PET-MAD-S 1.6 (machine-learned potential) run on Mg10Al3Sn intermetallic [No. 8] finished: lowest optical phonon at the zone centre (negative if imaginary) = 72.52 cm⁻¹
PBE0 run on Ba2SrCaTi4O12 [I4/mmm] finished: calculated band gap = 4.12 eV